According to HSE06 (with r2SCAN's spin-orbit coupling added), Cd2HgSe2S (Imm2, orthorhombic) (gap: HSE06, wavelength: 589, thickness: 500) has a calculated SOC-corrected band gap of 1.03 eV and a calculated lowest direct gap minus fundamental gap (SOC included) of 0.00 eV.